Crystal; Space group; Case; Method; Remark; Result; expt.
Sn3MgCa4; C2/c; -; OFR2; -; density of states within about 0.4 eV of the Fermi level 0.638 states/eV per atom; -
ordered AlTeCl0.5I0.5; P1; -; HSE06+D3; -; calculated band gap 2.68 eV; -
PtNiCo8Ir2; C2; -; DFT (r2SCAN); -; "density of states within about 0.4 eV of the Fermi level 0.931 states/eV per atom; spin polarisation near the Fermi level -58.43 %; largest spin moment on one atom 1.960 μB"; -
ZnCaSi; P63/mmc; silicon-site tin, Sn doping level: 25%; DFT (PBEsol); -; density of states within about 0.4 eV of the Fermi level 0.267 states/eV per atom; -
WTa2CN2; P3m1; neutral tantalum antisite on the tungsten site, 24-site supercell; AM05; -; density of states within about 0.4 eV of the Fermi level 0.214 states/eV per atom; -
Sn2BaO3; Pca21; neutral vacant tin site (site 2 of 2), 24-site supercell; sX-LDA; -; "calculated widest gap near the Fermi level 1.339 eV; calculated gap between filled and empty levels 0.026 eV"; -
VPd3; -; (111) film, about 11 Å thick, with Zn for the outermost Pd; hybrid DFT (HSE06); -; calculated band gap 0.00 eV; -
ZrSi2 (zirconium disilicide); P21/m; -; DFT (r2SCAN); -; elastic Debye temperature 579.9 K; ZrSi2 (Cmcm): Debye temperature 678 K
Pb3S2Se(001) surface; Immm; 12.7 Å thick; r²SCAN+SOC; -; calculated smallest direct gap 0.859 eV; -
Ti2W5; R-3m; -; EAM (force field); -; bulk modulus 220 GPa; -
Ba2GeBi5; I4mm; neutral vacant bismuth site (12-fold site), 32-atom simulation cell, with respect to the elemental phases; AM05; -; defect formation energy 0.56 eV; -
CaCuTeF; P4/nmm; -; PET-MAD-S 1.6+D3(BJ) (machine-learned potential); -; volume 18.5 Å³/atom; -
L12 FePd3; Pm-3m; Mo substituting for Fe, 1 in 8; DFT (r2SCAN); -; "density of states within about 0.4 eV of the Fermi level 0.713 states/eV per atom; spin polarisation near the Fermi level -39.97 %; largest spin moment on one atom 3.646 μB"; -
Mg3GaAlN4; Cc; neutral Mg vacancy (site 1 of 3), 36-atom cell; DFT (PBEsol); doubtful: the moment doesn't fit the electron count, so bands are partly filled on this k-mesh; "calculated widest gap near the Fermi level 2.179 eV; calculated gap between filled and empty levels 0.000 eV"; -
Al2Pt3Mn; P4/mmm; platinum-site gallium (next to 8 Al and 4 Pt), 1-in-12 replacement; DFT (r2SCAN); -; "density of states within about 0.4 eV of the Fermi level 0.286 states/eV per atom; net spin moment of the cell 0.000 μB; largest spin moment on one atom 4.207 μB"; -
SnNi3; Pmmn; -; DFT (r2SCAN); -; energy of formation -0.14 eV/atom; SnNi3 (P63/mmc): formation enthalpy -97.3 kJ/mol (298 K)
ordered Zr0.8Ti0.2In; P4/mmm; neutral vacant zirconium site (site 2 of 2), 40-site supercell; SOGGA; -; density of states within about 0.4 eV of the Fermi level 0.731 states/eV per atom; -
Ca4Ag3Bi; R-3m; neutral Ca vacancy (next to 7 Ag, 1 Bi and 6 Ca), 32-atom cell; DFT (PBEsol); -; "mean outward shift of the defect site's first shell of neighbours 0.020 Å; largest shift of a host atom 0.445 Å"; -
NbTaLa5O12; C2; -; DFT (r2SCAN); -; "mean distance from Nb to its 6 nearest neighbours 2.052 Å; mean distance from Ta to its 6 nearest neighbours 2.024 Å"; -
GaPdRuZr; I-4m2; neutral vacant ruthenium site, 32-atom simulation cell, with respect to the elemental phases; hybrid DFT (HSE06); doubtful: it includes the strain energy of another functional's geometry; defect formation energy 1.52 eV; -
PtTiSr2O6(100) surface; I4/m; 5.5 Å thick; HISS; -; ionization energy 6.50 eV; -
CdO (cadmium oxide); I4/m; (100) surface, 9.0 Å thick; HISS; doubtful: it includes the strain energy of another functional's geometry; surface energy 0.51 J/m2; CdO (Fm-3m): mean surface energy 0.5 J/m² (rough surface enthalpy from heat of dissolution of powder, heat of solution calorimetry)
RhTi2; I4/mmm; titanium-site iron, 1-in-18 replacement; BLYP; doubtful: it includes the strain energy of another functional's geometry; substitution energy 1.10 eV; -
VTiC; I-4m2; neutral vacant carbon site (next to 4 Ti and 2 V), 30-site supercell; MS1; doubtful: the average over energy may be far from the value at the Fermi level itself, and can even change the other way; density of states within about 0.4 eV of the Fermi level 0.695 states/eV per atom; -